Computed values

formula	system	theory	remark	result
the reaction NH3* → NH2* + H* on Mo(110) precovered with 6.2 I per nm²	1.12 nm² cell	harmonic transition-state theory on rev-vdW-DF2	this method missed its lab check on clean surfaces' barriers	log10 of the forward rate constant in s⁻¹ (200 °C) 3.6; log10 of the forward rate constant in s⁻¹ (300 °C) 5.1; log10 of the forward rate constant in s⁻¹ (400 °C) 6.2; log10 of the backward rate constant in s⁻¹ (300 °C, per site at unit coverages) 0.0
In solute at the hcp Ru Σ7 (0001) twist grain boundary	area per solute atom of 1.33 nm²	RPBE	only its sign in r2SCAN was checked against measurements	Rice-Wang change in the work of separation per solute atom (negative if embrittling) (solute at its most stable site on either fracture surface) -1.64 eV
a-GaZnO (Ga:Zn = 2:1)	O atom (bonded to 2 Ga and 1 Zn; 3.63 Å from the defect) at interstitial H (charge -1; as H on metal; nearest metals Ga at 1.6 Å, Ga at 2.7 Å, Zn at 3.0 Å, Zn at 3.0 Å and Ga at 3.1 Å)	DFT-r2SCAN	not checked against measurements; a learned potential made the glass; usually not the lowest form at this charge; without the cell's charged background, about 0.2 eV higher per unit of positive charge; with the core hole its sign may differ	initial-state O 1s binding-energy shift (relative to its element's mean in the defect-free film) -0.33 eV; initial-state O 1s binding-energy shift (relative to the same atom without the defect) -0.16 eV
initially clean Cu(100) surface with Cl at a coverage of 7.9 × 10¹⁴ cm⁻²	recoil ejection of Cl from the surface, outermost Cl atom with 4 Cl-Cu bonds to the surface, recoil along the outward surface normal, 1.01 nm² cell, 0 K	DFT-r2SCAN	this method missed its lab check on differences between elements' cohesive energies	frozen-atom removal energy (to take neutral Cl far away with every atom frozen) 3.24 eV